Calculated properties

Task: estimate the DFT-r2SCAN result for TiVSb4 (space group P4/mcc).
Answer: theoretical density 7.56 g/cm^3, decomposition energy ΔEd (compound minus competing phases) 51 meV per atom, crystal binding energy relative to isolated atoms 3.49 eV atom⁻¹ and D(EF) 0.44 per eV per atom

Q: What does DFT-r2SCAN give for NiMnSi (space group Pnma, No. 62)?
A: The theoretical density is 6.55 g/cm^3, the decomposition energy ΔEd (compound minus competing phases) is -70 meV per atom, the crystal binding energy relative to isolated atoms is 4.71 eV atom⁻¹ and the D(EF) is 0.24 per eV per atom.

Q: What does r2SCAN+rVV10 give for OsMg2Br6 (space group R-3, No. 148)?
A: The theoretical density is 5.25 g/cm^3 and the crystal binding energy relative to isolated atoms is 3.37 eV atom⁻¹.

Q: What does DFT-r2SCAN give for CaF2-type cobalt disilicide?
A: The theoretical density is 5.10 g/cm^3, the decomposition energy ΔEd (compound minus competing phases) is -81 meV per atom, the crystal binding energy relative to isolated atoms is 5.08 eV atom⁻¹ and the D(EF) is 0.32 per eV per atom.
As measured, CoSi2 (Fm-3m) has a density of 4.9 g/cm³ (cubic, 298 K) and a cohesive energy of 341.1 kcal/mol (latent heat of sublimation).

Q: What does DFT-r2SCAN give for TaCoSi (space group Pnma)?
A: The theoretical density is 11.40 g/cm^3, the decomposition energy ΔEd (compound minus competing phases) is -119 meV per atom, the crystal binding energy relative to isolated atoms is 6.43 eV atom⁻¹ and the D(EF) is 0.22 per eV per atom.

Task: estimate the r2SCAN+rVV10 result for Rb2HgSe (space group Fm-3m).
Answer: theoretical density 5.51 g/cm^3 and crystal binding energy relative to isolated atoms 2.19 eV atom⁻¹

Q: What does DFT-r2SCAN give for Nb6Sc5MnO24 (space group P-1, No. 2)?
A: The theoretical density is 4.89 g/cm^3, the decomposition energy ΔEd (compound minus competing phases) is 5 meV per atom and the crystal binding energy relative to isolated atoms is 6.84 eV atom⁻¹.

Task: estimate the DFT-r2SCAN result for HfTeCl3 (space group P2/c, No. 13).
Answer: theoretical density 4.37 g/cm^3, decomposition energy ΔEd (compound minus competing phases) 79 meV per atom and crystal binding energy relative to isolated atoms 4.16 eV atom⁻¹

Q: What does r2SCAN+rVV10 give for PdAlGe2Ir2Te3 (space group P21/c, No. 14)?
A: The theoretical density is 9.44 g/cm^3, the decomposition energy ΔEd (compound minus competing phases) is 106 meV per atom and the crystal binding energy relative to isolated atoms is 4.73 eV atom⁻¹.

Task: estimate the r2SCAN+U result for Mo5MnY18O36 (space group P1, No. 1).
Answer: theoretical density 5.28 g/cm^3 and decomposition energy ΔEd (compound minus competing phases) 9 meV per atom

Task: estimate the DFT-PBEsol result for TaHf2Si2 (space group P4/mbm, No. 127).
Answer: theoretical density 11.74 g/cm^3, decomposition energy ΔEd (compound minus competing phases) -25 meV per atom and D(EF) 0.35 per eV per atom

Q: What does r2SCAN+rVV10 give for SnSbSe2S2 (space group P-3m1, No. 164)?
A: The theoretical density is 5.15 g/cm^3, the decomposition energy ΔEd (compound minus competing phases) is 70 meV per atom, the crystal binding energy relative to isolated atoms is 3.28 eV atom⁻¹ and the D(EF) is 0.26 per eV per atom.